crystal & symmetry & method & result \\
\hline
NbTi$_{3}$Cu$_{3}$O$_{12}$ & R$\bar{3}$ & DFT-r2SCAN & electrons per atom (filled shells, O 2p) 4.9; band centre from the Fermi level (filled shells, O 2p) -3.45 eV \\
NH$_{4}$AgMoS$_{4}$ & I$\bar{4}$ & r²SCAN+rVV10 & electrons per atom (filled shells, H 1s) 0.4; band centre from the valence band top (filled shells, H 1s) -9.21 eV; electrons per atom (filled shells, S 3p) 4.5; band centre from the valence band top (filled shells, S 3p) -2.35 eV \\
CePu2O4 & Fd-3m & r²SCAN+U & electrons per atom (filled shells, Pu 5f) 5.3; band centre from the Fermi level (filled shells, Pu 5f) -1.89 eV; electrons per atom (filled shells, O 2p) 4.7; band centre from the Fermi level (filled shells, O 2p) -5.65 eV \\
Pd$_{2}$Ni$_{2}$TiZrHfAs$_{4}$ & Pm & DFT-r2SCAN & electrons per atom (filled shells, Hf 5d) 3.0; band centre from the Fermi level (filled shells, Hf 5d) -3.16 eV; electrons per atom (filled shells, Zr 4d) 3.2; band centre from the Fermi level (filled shells, Zr 4d) -2.99 eV; electrons per atom (filled shells, Ti 3d) 2.9; band centre from the Fermi level (filled shells, Ti 3d) -2.33 eV \\
GaAuAgMg & F$\bar{4}$3m & DFT-r2SCAN & electrons per atom (filled shells, Ag 4d) 9.8; band centre from the Fermi level (filled shells, Ag 4d) -5.68 eV; electrons per atom (filled shells, Au 5d) 9.7; band centre from the Fermi level (filled shells, Au 5d) -5.37 eV; electrons per atom (filled shells, Ga 4s) 1.5; band centre from the Fermi level (filled shells, Ga 4s) -6.76 eV \\
Al$_{3}$Ni$_{2}$Ca$_{2}$ & C2/m & DFT-r2SCAN & electrons per atom (filled shells, Ni 3d) 9.0; band centre from the Fermi level (filled shells, Ni 3d) -1.95 eV; electrons per atom (filled shells, Al 3p) 2.7; band centre from the Fermi level (filled shells, Al 3p) -2.78 eV \\
HfRbF$_{5}$ & Cmce & DFT-r2SCAN & electrons per atom (filled shells, Rb 4p) 6.0; band centre from the valence band top (filled shells, Rb 4p) -6.61 eV; electrons per atom (filled shells, Hf 5d) 1.4; band centre from the valence band top (filled shells, Hf 5d) -2.79 eV; electrons per atom (filled shells, F 2p) 5.6; band centre from the valence band top (filled shells, F 2p) -1.45 eV \\
Pr2Co5B2 & Cmcm & DFT-r2SCAN & electrons per atom (filled shells, Pr 5d) 2.6; band centre from the Fermi level (filled shells, Pr 5d) -2.45 eV; electrons per atom (filled shells, Co 3d) 7.8; band centre from the Fermi level (filled shells, Co 3d) -1.95 eV; electrons per atom (filled shells, B 2p) 2.6; band centre from the Fermi level (filled shells, B 2p) -3.73 eV \\
GaMgGd & P$\bar{6}$2m & DFT-r2SCAN & electrons per atom (filled shells, Gd 5d) 2.2; band centre from the Fermi level (filled shells, Gd 5d) -1.92 eV; electrons per atom (filled shells, Gd 4f) 7.0; band centre from the Fermi level (filled shells, Gd 4f) -5.64 eV; electrons per atom (filled shells, Ga 4s) 1.3; band centre from the Fermi level (filled shells, Ga 4s) -6.39 eV \\
Sn$_{2}$Ni$_{21}$P$_{6}$ & Fm$\bar{3}$m & DFT-r2SCAN & electrons per atom (filled shells, P 3p) 3.8; band centre from the Fermi level (filled shells, P 3p) -6.18 eV \\
C$_{3}$H$_{6}$K$_{2}$N$_{10}$O$_{4}$ & P$\bar{1}$ & r²SCAN+rVV10 & electrons per atom (filled shells, N 2p) 3.2; band centre from the valence band top (filled shells, N 2p) -4.80 eV; electrons per atom (filled shells, H 1s) 0.4; band centre from the valence band top (filled shells, H 1s) -7.32 eV \\
C$_{6}$H$_{2}$N$_{10}$O$_{10}$ & P2$_{1}$/c & r²SCAN+rVV10 & electrons per atom (filled shells, C 2p) 2.5; band centre from the valence band top (filled shells, C 2p) -6.16 eV; electrons per atom (filled shells, H 1s) 0.6; band centre from the valence band top (filled shells, H 1s) -6.39 eV; electrons per atom (filled shells, O 2p) 4.2; band centre from the valence band top (filled shells, O 2p) -3.55 eV \\
PdCrHf$_{2}$ & P4/mmm & DFT-r2SCAN & electrons per atom (filled shells, Hf 5d) 3.0; band centre from the Fermi level (filled shells, Hf 5d) -2.37 eV; electrons per atom (filled shells, Cr 3d) 5.2; band centre from the Fermi level (filled shells, Cr 3d) -1.75 eV; electrons per atom (filled shells, Pd 4d) 9.2; band centre from the Fermi level (filled shells, Pd 4d) -4.07 eV \\
C$_{10}$H$_{20}$N$_{4}$O$_{3}$ & P$\bar{1}$ & r²SCAN+rVV10 & electrons per atom (filled shells, C 2p) 2.6; band centre from the valence band top (filled shells, C 2p) -5.80 eV; electrons per atom (filled shells, H 1s) 0.6; band centre from the valence band top (filled shells, H 1s) -5.79 eV; electrons per atom (filled shells, O 2p) 4.5; band centre from the valence band top (filled shells, O 2p) -4.72 eV \\
Mn$_{2}$La$_{3}$N$_{5}$ & Immm & DFT-r2SCAN & electrons per atom (filled shells, N 2p) 4.1; band centre from the Fermi level (filled shells, N 2p) -2.29 eV \\
tetragonal BaPbO3 & I4/mcm & DFT-r2SCAN & electrons per atom (filled shells, O 2p) 5.1; band centre from the valence band top (filled shells, O 2p) -1.43 eV \\
ZnSiF$_{6}$ & R$\bar{3}$ & DFT-r2SCAN & electrons per atom (filled shells, Zn 3d) 10; band centre from the valence band top (filled shells, Zn 3d) -2.20 eV; electrons per atom (filled shells, Si 3p) 0.6; band centre from the valence band top (filled shells, Si 3p) -4.64 eV; electrons per atom (filled shells, F 2p) 5.7; band centre from the valence band top (filled shells, F 2p) -2.41 eV \\
Al$_{3}$Ga$_{4}$AuSr$_{2}$ & P$\bar{4}$m2 & DFT-r2SCAN & electrons per atom (filled shells, Au 5d) 9.6; band centre from the Fermi level (filled shells, Au 5d) -4.92 eV; electrons per atom (filled shells, Ga 4s) 1.2; band centre from the Fermi level (filled shells, Ga 4s) -6.58 eV; electrons per atom (filled shells, Ga 4p) 2.5; band centre from the Fermi level (filled shells, Ga 4p) -2.94 eV \\
ZnNa$_{2}$Si$_{3}$O$_{8}$ & P2$_{1}$ & DFT-r2SCAN & electrons per atom (filled shells, Zn 3d) 9.9; band centre from the valence band top (filled shells, Zn 3d) -3.49 eV; electrons per atom (filled shells, Si 3p) 0.9; band centre from the valence band top (filled shells, Si 3p) -4.63 eV; electrons per atom (filled shells, O 2p) 5.2; band centre from the valence band top (filled shells, O 2p) -2.76 eV \\
K2TiH2F8 & P21/c & DFT-r2SCAN & electrons per atom (filled shells, K 3p) 6.0; band centre from the valence band top (filled shells, K 3p) -8.85 eV; electrons per atom (filled shells, Ti 3d) 1.7; band centre from the valence band top (filled shells, Ti 3d) -2.48 eV; electrons per atom (filled shells, H 1s) 0.3; band centre from the valence band top (filled shells, H 1s) -5.18 eV \\
IrPd2Bi4 & C2/m & DFT-r2SCAN & electrons per atom (filled shells, Bi 6p) 3.1; band centre from the Fermi level (filled shells, Bi 6p) -3.21 eV \\
PbFeO$_{4}$B & Pnma & r²SCAN+U & electrons per atom (filled shells, Pb 6s) 1.8; band centre from the valence band top (filled shells, Pb 6s) -5.54 eV; electrons per atom (filled shells, Pb 6p) 1.0; band centre from the valence band top (filled shells, Pb 6p) -2.83 eV; electrons per atom (filled shells, Fe 3d) 5.6; band centre from the valence band top (filled shells, Fe 3d) -5.69 eV \\
AlIrFeNb & F$\bar{4}$3m & DFT-r2SCAN & electrons per atom (filled shells, Nb 4d) 4.2; band centre from the Fermi level (filled shells, Nb 4d) -3.39 eV; electrons per atom (filled shells, Fe 3d) 6.9; band centre from the Fermi level (filled shells, Fe 3d) -1.94 eV; electrons per atom (filled shells, Ir 5d) 8.0; band centre from the Fermi level (filled shells, Ir 5d) -3.84 eV \\
FeSrSi & P4/nmm & r²SCAN+rVV10 & electrons per atom (filled shells, Fe 3d) 6.8; band centre from the Fermi level (filled shells, Fe 3d) -2.71 eV; electrons per atom (filled shells, Si 3p) 3.6; band centre from the Fermi level (filled shells, Si 3p) -2.65 eV \\